Calculated properties

| formula | symmetry | functional | density [g cm⁻³] | energy relative to competing phases [meV atom⁻¹] | cohesion energy [eV per atom] |
|---|---|---|---|---|---|
| Cl4 Cs1 I1 Ti2 | No. 12 | r²SCAN+rVV10 | 3.55 | 83 | 3.95 |